Simulation summary

formula & case & functional & a-axis lattice constant [angstrom] & average nearest-neighbor distance [angstrom] & vertical height h between the lowest and highest atoms [angstrom] \\
\hline
tin oxide (SnO2) & two-dimensional (2D) nanosheet & PBE+D3(BJ) & 3.215 & 2.117 & 2.035 \\